Calculated properties

orthorhombic Zr₆WRh₅ (#71) by r2SCAN -> n(Zr 4d) per atom summed over filled states 2.9, centroid of the occupied Zr 4d PDOS (EF = 0) -2.84 eV, n(W 5d) per atom summed over filled states 5.2, centroid of the occupied W 5d PDOS (EF = 0) -1.82 eV, n(Rh 4d) per atom summed over filled states 8.3, centroid of the occupied Rh 4d PDOS (EF = 0) -3.21 eV
cubic Sr₄NiSb₃O₁₂ (#229) by r²SCAN+U -> mean net atomic charge of Sr from Bader analysis 1.65 e, mean net atomic charge of Ni from Bader analysis 1.36 e, mean net atomic charge of Sb from Bader analysis 2.89 e, mean net atomic charge of O from Bader analysis -1.39 e
orthorhombic CeCoOs (#74) by r2SCAN -> real part ε1 of the complex permittivity for 633 nm light 0.51, ε2 at 633 nm 32
monoclinic Al₂Si₂O₅(OH)₄ (#9) by r²SCAN+rVV10 -> hole DOS mass mdh 11 mₑ, effective density of states at the valence band edge at 300 K 9.8e+20 cm^-3, energy offset between the first and second valence bands 0.00 eV
cubic Y₄AlSe₃ (#221) by r2SCAN -> R at λ = 450 nm 36 %, R at λ = 550 nm 32 %, R at λ = 633 nm 40 %, R at λ = 650 nm 42 %
trigonal Ba₅Ir₂O₉ (#150) by r2SCAN -> bandgap pressure coefficient αP -7.0 meV/GPa, theoretical slope of Eg versus the natural logarithm of volume 0.58 eV, theoretical volume deformation potential of the minimum direct band gap 0.48 eV, bulk modulus of elasticity 83.5 GPa
monoclinic SrZn₃Sn₂ (#12) by r2SCAN -> unscreened Drude plasma frequency ħω_p 2.65 eV, smallest principal Drude plasma energy ħω_p 1.91 eV, energy of the lowest-lying plasmon 11.94 eV, solar absorptance of an opaque sample 42 %, visible transmittance T_vis at a film thickness of 10 nm 15 %, width of the photon-energy range with hyperbolic dispersion 0.00 eV
MgInAlTe4 (I-4) by r²SCAN+rVV10 shifted to the HSE06 gap -> theoretical onset–gap separation (E_onset − E_gap) 0.23 eV, direct absorption onset at α = 10 μm⁻¹ 2.75 eV, direct absorption coefficient at 589 nm 0.00 per μm, maximum theoretical PV efficiency for a 0.5-micrometer-thick absorber (direct absorption only) 12.6 %
Cs2UI4Br2 (P-1) by r²SCAN+U -> occupied I 5p band centre relative to the VBM -1.23 eV, n(Br 4p) per atom summed over filled states 5.3, occupied Br 4p band centre relative to the VBM -2.01 eV
monoclinic SrNi₃Sn₂ (#12) by r2SCAN -> D(EF) with spin-orbit interaction 0.61 per eV per atom
La2IrSn4 (Amm2) by r2SCAN -> n(Sn 5s) per atom summed over filled states 1.4, centroid of the occupied Sn 5s PDOS (EF = 0) -7.40 eV, n(Sn 5p) per atom summed over filled states 2.6, centroid of the occupied Sn 5p PDOS (EF = 0) -2.52 eV
CoSiO₃ orthopyroxene by r²SCAN+U -> shortest Si–O distance 1.60 Å, shortest Co–O distance 2.00 Å